formula; theory; remark; result
GaN–a-Al0.6Ta0.4O1.38N0.35 interface; r2SCAN with hybrid band edges; a learned potential made the glass; hole barrier 0.217 eV
tetragonal Nb4O5 (101)/InSe (0001) [P-6m2]; r2SCAN+rVV10; -; "shortest distance across 2.56 Å; interface dipole -1.62 eV"
C15 YPt2 (110)/cubic Ar (110); r2SCAN+rVV10; this method failed a lab check: work of separation; work of separation 0.15 J/m²
interface between Nb (110) and baddeleyite-type ZrO2 (111); r2SCAN+rVV10; -; spacing 1.33 Å